Q: What does PBEsol give for the Σ17 (410)[001] symmetric tilt grain boundary in fcc Cu (pulled along its normal at 0 K with the lateral lattice held, 54-site bicrystal 3.6 Å across at its narrowest with boundaries 12 Å apart, 450 eV cutoff) (remark: not checked against measurements; usually a few % past an instability)?
A: The theoretical strength σth (maximum normal stress in tension) is 16.6 GPa.

Task: estimate the PBEsol result for silicon nitride in No. 159 (α-Si3N4 structure type, [0001] uniaxial tensile loading, transverse and shear stresses relaxed) (remark: the same calculation in r2SCAN missed its lab check).
Answer: ideal tensile strength (ITS, first local maximum in true stress) 57.0 GPa

Task: estimate the PBEsol result for Ti2AlN in P63/mmc (MAX-phase structure, in tension along [0001], other stresses relaxed) (remark: the same calculation in r2SCAN missed its lab check).
Answer: ideal tensile strength (ITS, first local maximum in true stress) 29.7 GPa

Task: estimate the PBEsol result for BAs in F-43m (under a constant hydrostatic tension of 2 GPa, in tension along [111], other stresses relaxed, stress and strain counted from the hydrostatic state) (remark: not checked against measurements).
Answer: ideal tensile strength (ITS, first local maximum in true stress) 27.0 GPa and engineering strain corresponding to the ideal tensile strength 15 %

Task: estimate the RPBE result for indium phosphide in No. 186 (B4 structure, tensile axis ∥ [10-10], uniaxial stress state) (remark: the same calculation in r2SCAN missed its lab check).
Answer: ideal tensile strength (ITS, first local maximum in true stress) 9.20 GPa

Task: estimate the RPBE result for an ordered substitutional alloy with Ag occupying 1/16 of the Ru sites in ruthenium in No. 194 (cell formula Ru15Ag, SG P-6m2, charge 0, tensile axis [0001], other σij = 0) (remark: not checked against measurements; earlier instabilities weren't tested; the pure host has one before its peak).
Answer: ideal tensile strength (ITS, first local maximum in true stress) 28.3 GPa, engineering strain corresponding to the ideal tensile strength 15 % and relative change in theoretical tensile strength σth vs. the pure host -28.9 %

Task: estimate the RPBE result for zinc sulfide in No. 186 (B4 structure, tensile axis ∥ [0001], uniaxial stress state) (remark: the same calculation in r2SCAN missed its lab check).
Answer: ideal tensile strength (ITS, first local maximum in true stress) 8.55 GPa

Task: estimate the r²SCAN result for an ordered substitutional alloy with Al occupying 1/8 of the Ga sites in gallium nitride in No. 186 (wurtzite, charge-neutral Ga7AlN8 supercell, space group P3m1, uniaxial tension along [0001], other stress components relaxed) (remark: not checked against measurements; earlier instabilities weren't tested).
Answer: ideal tensile strength (ITS, first local maximum in true stress) 35.4 GPa, engineering strain corresponding to the ideal tensile strength 13.4 % and relative change in theoretical tensile strength σth vs. the pure host 2.4 %

Task: estimate the r²SCAN result for FeAl in Pm-3m (in tension along [110], other stresses relaxed) (remark: this method missed its lab check; a lower, probably false magnetic state was set aside; run without spin, though a magnetic state lies lower at the highest stress; in r2SCAN an instability sets in before the peak).
Answer: ideal tensile strength (ITS, first local maximum in true stress) 41.6 GPa and normalised ideal strength σid/E 0.133

Q: What does r²SCAN give for a perfect crystal of fluorite CoSi2 (loaded normal to the (111) plane at 0 K, laterally constrained and unsheared, in its minimal cell (no slip allowed)) (remark: not checked against measurements; a magnetic state lies lower at the highest stress)?
A: The theoretical strength σth (maximum normal stress in tension) is 39.7 GPa.

Task: estimate the PBEsol result for an ordered substitutional alloy with Pb occupying 1/16 of the W sites in tungsten in No. 229 (W15Pb (Pm-3m), neutral cell, [100] uniaxial tension with lateral and shear stresses relaxed) (remark: not checked against measurements; earlier instabilities weren't tested).
Answer: ideal tensile strength (ITS, first local maximum in true stress) 20.7 GPa, engineering strain corresponding to the ideal tensile strength 15 % and relative change in theoretical tensile strength σth vs. the pure host -30.5 %

Task: estimate the PBEsol result for zirconium nitride in No. 225 (uniaxial tension along [111] superimposed on a constant hydrostatic pressure of 8 GPa, other stress components relaxed, stress and strain relative to the hydrostatic state) (remark: not checked against measurements; in r2SCAN an instability sets in before the peak).
Answer: ideal tensile strength (ITS, first local maximum in true stress) 103.4 GPa and engineering strain corresponding to the ideal tensile strength 42.5 %

Task: estimate the PBEsol result for hafnium carbide in No. 225 (under uniaxial tension along [110], all other stress components relaxed) (remark: the same calculation in r2SCAN missed its lab check; in r2SCAN an instability sets in before the peak).
Answer: ideal tensile strength (ITS, first local maximum in true stress) 59.3 GPa